Computed values

formula  symmetry  functional  result
ZrTiPdCu  #99  r²SCAN  mean Bader basin volume (Zr) 18.3 Å³; mean Bader basin volume (Ti) 12.4 Å³; mean Bader basin volume (Pd) 19.7 Å³; mean Bader basin volume (Cu) 15.3 Å³
Y2SnS4  #227  r²SCAN+rVV10  mean Bader basin volume (Y) 14.6 Å³; mean Bader basin volume (Sn) 28.2 Å³; mean Bader basin volume (S) 33.1 Å³
CaY4Mg5  #123  r²SCAN  mean Bader basin volume (Ca) 17.9 Å³; mean Bader basin volume (Y) 24.2 Å³; mean Bader basin volume (Mg) 33.9 Å³
LiAlMo2O8  P-1  r²SCAN  mean Bader basin volume (Li) 3.3 Å³; mean Bader basin volume (Al) 3.2 Å³; mean Bader basin volume (Mo) 10.3 Å³; mean Bader basin volume (O) 15.3 Å³
TlSrMnBr5  C2/c  r²SCAN+U+rVV10  mean Bader basin volume (Tl) 34.7 Å³; mean Bader basin volume (Sr) 19.5 Å³; mean Bader basin volume (Mn) 15.3 Å³; mean Bader basin volume (Br) 43.0 Å³
InSn3I8  #166  r²SCAN+rVV10  mean Bader basin volume (In) 23.0 Å³; mean Bader basin volume (Sn) 25.0 Å³; mean Bader basin volume (I) 47.7 Å³
FrK2Ag3P2  R-3m  r²SCAN+rVV10  mean Bader basin volume (Fr) 40.0 Å³; mean Bader basin volume (K) 21.1 Å³; mean Bader basin volume (Ag) 24.5 Å³; mean Bader basin volume (P) 31.6 Å³
RaSrZrSnO6  #216  r²SCAN  mean Bader basin volume (Ra) 23.8 Å³; mean Bader basin volume (Sr) 17.6 Å³; mean Bader basin volume (Zr) 9.8 Å³; mean Bader basin volume (Sn) 9.6 Å³; mean Bader basin volume (O) 13.8 Å³
Cu2Ti5S10  P-1  r²SCAN  mean Bader basin volume (Cu) 11.0 Å³; mean Bader basin volume (Ti) 8.9 Å³; mean Bader basin volume (S) 22.9 Å³
EuSn  #63  r²SCAN  mean Bader basin volume (Eu) 24.1 Å³; mean Bader basin volume (Sn) 40.4 Å³
Zr3IrZn2  #164  r²SCAN  mean Bader basin volume (Zr) 15.0 Å³; mean Bader basin volume (Ir) 27.3 Å³; mean Bader basin volume (Zn) 18.3 Å³
PtAu8Zn2  #12  r²SCAN  mean Bader basin volume (Pt) 17.6 Å³; mean Bader basin volume (Au) 17.9 Å³; mean Bader basin volume (Zn) 11.2 Å³